Computed values

Ta-Al compound Ta3Al (Cmcm) / DFT-r2SCAN / real part ε1 of the complex permittivity for 633 nm light: 0.96 / ε2 at 633 nm: 25
silver zinc rhodium fluoride (AgZnRhF6) (P-31c) / DFT-r2SCAN / elastic constant C11: 102 GPa / elastic constant C12: 63.6 GPa / elastic constant C13: 45.4 GPa / elastic constant C33: 51.0 GPa / elastic constant C44: 16.6 GPa / elastic constant C15: 5.3 GPa
zinc chromium tin fluoride (ZnCrSnF6) (Cc) / r2SCAN+U / calculated Eg: 2.6 eV
neodymium dysprosium sulfide (Nd3DyS6) (R-3) / r2SCAN+rVV10 / electron effective mass: 1.70 m₀
Cs2CrSe2S (C2/c) / r2SCAN+rVV10 / formation energy: -1.1 eV per atom
barium palladium arsenide (Ba2Pd3As) (Pmm2) / DFT-r2SCAN / unscreened plasma frequency: 2.96 eV / Fermi-surface rms average of vF: 4.41 ×10⁵ m/s / interconnect figure of merit ρλ: 27.8 ×10⁻¹⁶ Ω m² / ωp,min: 1.23 eV / highest plasma frequency ωp in any direction: 3.59 eV / resistivity–mean free path product along the best axis: 19.4 ×10⁻¹⁶ Ω m²
Na3UGe2Te6 (C2/m) / DFT-HSE06 / calculated smallest valence-to-conduction band separation at the same k-point: 1.00 eV
lanthanum platinum aluminum silicide (La2Pt4AlSi3) (P-4m2) / DFT-r2SCAN / reflectance at a wavelength of 450 nm: 43 % / reflectance at a wavelength of 550 nm: 40 % / reflectance at a wavelength of 633 nm: 49 % / reflectance at a wavelength of 650 nm: 51 %